Computed values

Calculations on TiCoRbS₃ (space group P2₁/m, No. 11) with DFT (r2SCAN) yield an electrons per atom (filled shells, S 3p) of 4.8 and a band centre from the valence band top (filled shells, S 3p) of -3.62 eV.
Calculations on Ga₃SrBa (space group Cmcm, No. 63) with DFT (r2SCAN) yield a volume of 29.8 Å³ per atom.
With r²SCAN+rVV10, we obtain for C₁₇H₁₀BrNO₄ (space group P2₁, No. 4) an electrons per atom (filled shells, N 2p) of 1.8, a band centre from the valence band top (filled shells, N 2p) of -7.93 eV, an electrons per atom (filled shells, Br 4p) of 5.0 and a band centre from the valence band top (filled shells, Br 4p) of -2.05 eV.
Calculations on AlPd₄MgSc₂ (space group R3̄m, No. 166) with DFT (r2SCAN) yield a reflectance (450 nm) of 33 %, a reflectance (550 nm) of 41 %, a reflectance (633 nm) of 48 % and a reflectance (650 nm) of 54 %.
With DFT (r2SCAN), we obtain for Zn₆HfMg₂ (space group Immm, No. 71) a mean Bader basin volume (Mg) of 6.3 Å³, a mean Bader basin volume (Hf) of 16.2 Å³ and a mean Bader basin volume (Zn) of 19.8 Å³.
With DFT (r2SCAN), we obtain for CaPd2Zn10 (space group Fmmm) a width of hyperbolic range of 0.00 eV and a mean interband ε2 from 800 to 2500 nm of 58.
Calculations on δ-Tm₂S₃ (space group P2₁/m, No. 11) with DFT (r2SCAN) yield an electron mass (along b) of 0.31 m_e, an electron mass (at 4° from the normal to the bc plane) of 0.78 m_e and an electron mass (at 4° from c) of 2.3 m_e.
Calculations on AlGaAu₆ (space group I4/mmm, No. 139) with DFT (r2SCAN) yield a mean Bader charge (Au) of -0.42 e, a mean Bader charge (Ga) of 0.73 e and a mean Bader charge (Al) of 1.80 e.